Calculations on the vacancy–magnesium complex (VN–MgB) in c-BN (charge state 0) with DFT-r2SCAN (remark: such values missed their lab check, which had only other elements) yield a mean initial-state B 1s binding energy shift of 3 atoms at 2.0 Å from the defect centre, relative to the pristine crystal of 0.43 eV and a mean initial-state B 1s binding energy shift of 3 atoms at 3.4 Å from the defect centre, relative to the pristine crystal of -0.45 eV.